{"formula": "one adsorbed Cu atom on a (111)-oriented Pt substrate compressed by 3% along both in-plane directions", "xc": "r2SCAN+rVV10", "remark": "the program warned about an electronic state", "distance to the nearest Pt atom (at its lowest site) [Å]": 2.47, "height above the clean surface's outermost atom (at its lowest site) [Å]": 1.90, "Bader charge (at its lowest site) [e]": 0.42, "magnitude of its Hirshfeld spin moment (at its lowest site) [μB]": 0.00, "energy in the hcp hollow less that in the fcc hollow [eV]": 0.051}